DFT results

[DD-PBE0 on HSE06 geometries] 4H-silicon carbide, F substituting for C paired with an interstitial N atom (F_C–N_i), 4H polytype, charge +1, spin 1/2, on the hexagonal site of C, about Cs symmetry, nucleus: C with 4 Si at 1.85 to 1.89 Å, 2.64 Å from the atom with the most spin, mean of 2 alike (remark: a lower, rearranged state exists): A_iso(¹³C) = 2.81 MHz, anisotropic ¹³C HFC A_aniso (A∥ = A_iso + 2A_aniso) = 2.60 MHz, spin-up minus spin-down electron count in the atom's Voronoi cell = 0.018 electrons